Computed values

[r2SCAN meta-GGA] ordered Zr0.25Ti0.75AuIn2 (I4/mmm, tetragonal): calculated band gap = 0.00 eV
[DFT (PBEsol)] LaIrAuGa2 (100) surface (P4/nmm, tetragonal), 4.3 Å thick film: calculated band gap = 0.00 eV
[PBEsol+DMFT] HfNbMnCo (F-43m), (110) surface, 4.3 Å film: calculated band gap = 0.00 eV
[HSE06 hybrid DFT] YLuAu6 (Pmm2, orthorhombic): calculated band gap = 0.00 eV
[OFR2] CrB (Cmcm), (100) surface, 8.7 Å film: calculated band gap = 0.00 eV; vs experiment: bulk CrB (orthorhombic, Bf type, Cmcm): band gap = 0 eV (metallic, no gap)
[r2SCAN+D3(BJ)-ATM+SOC] Zr4In2N (I41/amd), (101) surface, 8.7 Å film: calculated band gap = 0.00 eV
[DFT (PBEsol)] LiSrAs (Pnma, orthorhombic): calculated band gap = 0.97 eV
[HSE06 hybrid DFT] Mg6Sn5Bi (Immm), (001) surface, 14.5 Å film: calculated band gap = 0.00 eV
[HSE06 hybrid DFT] MnFeCoNi (100) surface (I-4m2, tetragonal), 6.9 Å thick film: calculated band gap = 0.00 eV
[DFT (PBEsol)] GeC (11-20) surface (P-6m2, hexagonal), 8.0 Å thick film: calculated band gap = 0.00 eV
[HISS] La2Y2Ge2O (100) surface (I4/mmm, tetragonal), 9.1 Å thick film: calculated band gap = 0.00 eV
[HSE06 hybrid DFT] D023 MgAg3: calculated band gap = 0.00 eV